Formula & Symmetry & Case & Method & Remark & Result \\
\hline
Zn$_3$HgSe$_4$ & Pmm2, #25 & - & HSEsol & doubtful & hole effective mass (harmonic mean over directions) 0.273 m0 \\
SbSe$_2$ & C2/m, #12 & +2% (001) biaxial strain, out-of-plane dimension fixed & LDA & - & hole effective mass (harmonic mean over directions) 0.213 m0 \\
MgV$_2$O$_5$ & Cmcm, #63 & - & PBEsol & doubtful & hole effective mass (harmonic mean over directions) 4.789 m0 \\
Ag$_2$SiSeTe$_2$ & Cmc2$_1$, #36 & +1.6% (100) biaxial strain, out-of-plane dimension fixed & r2SCAN & - & hole effective mass (harmonic mean over directions) 0.611 m0; strain energy 4.508 meV atom⁻¹; mean biaxial stress (tension positive) 1.567 GPa \\
CuAgC$_4$N$_6$ & Amm2, #38 & +2% (001) biaxial strain, out-of-plane dimension fixed & PBEsol & doubtful & hole effective mass (harmonic mean over directions) 3.124 m0 \\
TlYbO$_2$ & R$\bar{3}$m, #166 & - & HSE06 & doubtful & hole effective mass (harmonic mean over directions) 0.444 m0 \\
C$_9$Fe$_3$O$_9$Te$_2$ & P$\bar{1}$, #2 & - & rVV10 & doubtful & hole effective mass (harmonic mean over directions) 4.204 m0 \\
SiH3F & P21/c & - & TASK & - & hole effective mass (harmonic mean over directions) 2.900 m0 \\
C$_{20}$H$_{14}$S$_2$ & P2$_1$/c, #14 & at 4 GPa & TASK & - & hole effective mass (harmonic mean over directions) 1.727 m0 \\
LiCa$_2$AgCl$_6$ & R3, #146 & at 0.5 GPa & N12 & doubtful & hole effective mass (harmonic mean over directions) 3.582 m0 \\
C$_{10}$H$_8$N$_2$ & P2$_1$/c, #14 & +2% uniaxial deformation along [001] & rSCAN & doubtful & hole effective mass (harmonic mean over directions) 4.133 m0 \\
CN$_2$OSe$_2$ & P2$_1$2$_1$2$_1$, #19 & at 1 GPa & r²SCAN+D3(BJ) & - & hole effective mass (harmonic mean over directions) 2.848 m0 \\
ordered Sr0.5Ba0.5HfO3 & P4/mmm, No. 123 & - & PBEsol & doubtful & hole effective mass (harmonic mean over directions) 1.214 m0 \\
Ce$_2$HfO$_6$ & P$\bar{3}$m1, #164 & -1% uniaxial deformation along [0001] & r2SCAN & - & hole effective mass (harmonic mean over directions) 1.838 m0; strain energy 0.790 meV atom⁻¹; longitudinal stress in uniaxial tension (+) or compression (−) -1.848 GPa \\
Zn$_2$WMoN$_4$ & P$\bar{6}$m2, #187 & - & SCAN+rVV10 & - & hole effective mass (harmonic mean over directions) 0.715 m0 \\
Cs$_4$TaNb$_3$N$_8$ & P$\bar{4}$, #81 & - & OFR2 & - & hole effective mass (harmonic mean over directions) 0.624 m0 \\
InGa$_2$Al$_3$Sb$_6$ & R3, #146 & - & r2SCAN & - & hole effective mass (harmonic mean over directions) 0.138 m0; G$_H$ 30.81 GPa; aggregate Young's modulus Y (VRH) 77.35 GPa; C11 98.46 GPa; C12 35.24 GPa \\
CdAlF$_5$ & Immm, #71 & - & TM & doubtful & hole effective mass (harmonic mean over directions) 4.168 m0 \\
SeO3 & Cmcm & at 2 GPa & LDA & doubtful: it relaxed to a cell whose proportions differ from the given one's by over 8% & hole effective mass (harmonic mean over directions) 1.743 m0 \\
BaIn$_2$O$_4$ & P2$_1$/m, #11 & (100)-plane biaxial strain: +1.6% & r2SCAN & doubtful & hole effective mass (harmonic mean over directions) 1.837 m0 \\
Li2MgSiS4 & I-4 & +1% biaxial strain in the (001) plane & PBEsol & doubtful & hole effective mass (harmonic mean over directions) 1.255 m0 \\
karrooite (magnesium dititanate) & - & +1.8% shear, axes [010] and [100] & PBEsol & - & hole effective mass (harmonic mean over directions) 1.050 m0; strain energy 0.585 meV atom⁻¹; shear stress 0.921 GPa \\
CaMnF$_6$ & P312, #149 & - & PBEsol & doubtful & hole effective mass (harmonic mean over directions) 5.625 m0 \\
Cu3Al3SiSe8 & P-4 & - & r2SCAN & - & hole effective mass (harmonic mean over directions) 0.666 m0 \\
LaFCl$_2$ & R3m, #160 & at 4 GPa & r²SCAN+D3(BJ) & - & hole effective mass (harmonic mean over directions) 0.908 m0 \\
YAgSTe & R$\bar{3}$m, #166 & at the lattice parameters of YAuSTe & rev-vdW-DF2 & - & hole effective mass (harmonic mean over directions) 0.166 m0 \\
C$_6$Al$_2$Cl$_{10}$N$_2$S$_4$ & P$\bar{1}$, #2 & at 1 GPa & r²SCAN+D3(BJ) & doubtful & hole effective mass (harmonic mean over directions) 3.022 m0 \\
ZnCd$_4$Se$_2$Te$_3$ & Cm, #8 & at the lattice parameters of ZnHg$_4$Se$_2$Te$_3$ & PBEsol & doubtful: the gap is so narrow that the bands may be inverted & hole effective mass (harmonic mean over directions) 0.422 m0 \\
Cs$_2$Ca$_2$AsSb & P4mm, #99 & - & PBEsol+D3(BJ)+U+SOC & doubtful & hole effective mass (harmonic mean over directions) 1.371 m0 \\
CO$_2$ (carbon dioxide) & P2$_1$/c, #14 & - & HLE17 & doubtful & hole effective mass (harmonic mean over directions) 4.076 m0 \\
Rb$_2$CdZnF$_6$ & Fm$\bar{3}$m, #225 & - & HSE06 & doubtful & hole effective mass (harmonic mean over directions) 1.033 m0 \\
Mg$_4$SSe$_2$Te & C222, #21 & under uniaxial strain of +1.6% in the [001] direction, other dimensions fixed & r2SCAN & - & hole effective mass (harmonic mean over directions) 1.393 m0; strain energy 1.272 meV atom⁻¹; longitudinal stress in uniaxial tension (+) or compression (−) 0.978 GPa \\